First-principles data

compound & space group & case & theory & result \\
\hline
monoclinic Hf5Ge4 & P2_1/c & - & r²SCAN & net magnetic moment μ 0.00 μ_B/atom \\
orthorhombic NaHgIn & Pnma & - & Meep, on r2SCAN & wire-grid polarizer extinction ratio at 365 nm 23.8 dB; WGP transmission T (λ = 365 nm) 70 % \\
Ta2Ga & I4/mcm & (310) surface & r²SCAN & E_vac − EF 3.96 eV \\
monoclinic AgMg2InSe4 (001) surface & Cm & - & r²SCAN & surface energy 0.42 J m⁻² \\
Al7BN8 & Cm & - & r²SCAN & largest eigenvalue of κ_lat (r2SCAN, phonon BTE, T = 300 K) 57.93 W m-1 K-1 \\
chalcopyrite Ga2AsP & I-42d & - & HSE06+D3 & formation energy per atom -0.46 eV/atom \\
monoclinic KSbS2 (110) surface & C2/c & - & r2SCAN+rVV10 & surface energy 0.27 J m⁻² \\
KNaPtTe2 & Cmc21 & - & r2SCAN+rVV10, harmonic & lowest cell-doubling phonon frequency (r2SCAN, negative if imaginary) 17 cm-1; r2SCAN frequency of the highest-lying Γ phonon before the LO-TO correction 184 cm-1; r2SCAN wavenumber of the lowest Γ-point optical phonon (negative when imaginary) 26 cm-1; r²SCAN mean phonon frequency 113 cm-1; zero-point energy (ZPE) calculated with r2SCAN 21.1 meV atom⁻¹; upper-to-lower edge frequency ratio of the lowest phonon band gap (r2SCAN, 1 if no gap) 1 \\